When Er-doped m-HfO2 (P21/c), 6.25 cat% Er, with 1.56% compensating O vacancies (+2% biaxial strain relative to the polar phase's (001) plane, lowest-energy orientation for this phase, one Hf30Er2O63 SQS cell) is calculated with r2SCAN+rVV10, the effective coordination number (ECN) of Er is 6.7.